Computed values

HSE run on CuAu-I ordered In0.5Ga0.5As, In vacancy next to a S dopant on an As site (VIn–SAs), ordered alloy, ground-state structure in each charge state (remark: the spin is unsure; not checked against measurements) finished: transition level above the valence band top at a hydrostatic volume change of -1.5% (0/-1) = 0.131 eV, transition level above the valence band top at a hydrostatic volume change of +1.5% (0/-1) = 0.206 eV, transition level above the valence band top at -2% biaxial strain in the (001) plane (0/-1) = 0.036 eV, transition level above the valence band top at +2% biaxial strain in the (001) plane (0/-1) = 0.265 eV, transition level above the valence band top at -1% strain under uniaxial stress along [100] of the tetragonal cell in the most favourable orientation (0/-1) = 0.084 eV, transition level above the valence band top at +1% strain under uniaxial stress along [100] of the tetragonal cell in the most favourable orientation (0/-1) = 0.154 eV
HSE run on 4H-silicon carbide, interstitial F atom next to a Mg dopant on a Si site (F_i–Mg_Si), lowest formation energy configuration for each q (remark: the spin is unsure; not checked against measurements) finished: transition level above the valence band top at a hydrostatic volume change of -1.5% (+1/0) = 0.544 eV, transition level above the valence band top at a hydrostatic volume change of +1.5% (+1/0) = 0.536 eV, transition level above the valence band top at -2% biaxial strain in the (001) plane (+1/0) = 0.531 eV, transition level above the valence band top at +2% biaxial strain in the (001) plane (+1/0) = 0.397 eV, transition level above the valence band top at -1% strain under uniaxial stress along [100] in the most favourable orientation (+1/0) = 0.477 eV, transition level above the valence band top at +1% strain under uniaxial stress along [100] in the most favourable orientation (+1/0) = 0.477 eV
HSE run on zinc-blende ZnSe (F-43m, No. 216), P dopant on a Se site (PSe), lowest formation energy configuration for each q (remark: not checked against measurements) finished: transition level above the valence band top at a hydrostatic volume change of -1.5% (0/-1) = 0.350 eV, transition level above the valence band top at -2% biaxial strain in the (001) plane in the most favourable orientation (0/-1) = 0.347 eV, transition level above the valence band top at -1% strain under uniaxial stress along [110] in the most favourable orientation (0/-1) = 0.342 eV
HSE run on C (Fd-3m), B on C's site next to Be on C's site, in its lowest form at each charge finished: transition level above the valence band top at a hydrostatic volume change of -1.5% (0/-1) = 0.679 eV, transition level above the valence band top at a hydrostatic volume change of +1.5% (0/-1) = 0.700 eV, transition level above the valence band top at -2% biaxial strain in the (001) plane in the most favourable orientation (0/-1) = 0.625 eV, transition level above the valence band top at +2% biaxial strain in the (001) plane in the most favourable orientation (0/-1) = 0.533 eV, transition level above the valence band top at -1% strain under uniaxial stress along [110] in the most favourable orientation (0/-1) = 0.621 eV, transition level above the valence band top at +1% strain under uniaxial stress along [110] in the most favourable orientation (0/-1) = 0.666 eV
HSE run on wurtzite aluminum nitride, Al vacancy next to a Zn dopant on an Al site (VAl–ZnAl), lowest formation energy configuration for each q (remark: the spin is unsure; the pair may not be bound; its two charges lie on unlike sites or axes; not checked against measurements) finished: transition level above the valence band top at a hydrostatic volume change of -1.5% (-1/-2) = 2.307 eV, transition level above the valence band top at a hydrostatic volume change of +1.5% (-1/-2) = 2.278 eV, transition level above the valence band top at -2% biaxial strain in the (001) plane (-1/-2) = 2.590 eV, transition level above the valence band top at +2% biaxial strain in the (001) plane (-1/-2) = 1.991 eV, transition level above the valence band top at -1% strain under uniaxial stress along [100] in the most favourable orientation (-1/-2) = 2.340 eV, transition level above the valence band top at +1% strain under uniaxial stress along [100] in the most favourable orientation (-1/-2) = 2.221 eV
HSE run on diamond cubic Si (Fd-3m), S on Si's site next to interstitial O, in its lowest form at each charge finished: transition level above the valence band top at a hydrostatic volume change of -1.5% (+1/0) = 0.703 eV, transition level above the valence band top at a hydrostatic volume change of +1.5% (+1/0) = 0.873 eV, transition level above the valence band top at +2% biaxial strain in the (001) plane in the most favourable orientation (+1/0) = 0.633 eV, transition level above the valence band top at -1% strain under uniaxial stress along [110] in the most favourable orientation (+1/0) = 0.638 eV, transition level above the valence band top at +1% strain under uniaxial stress along [110] in the most favourable orientation (+1/0) = 0.813 eV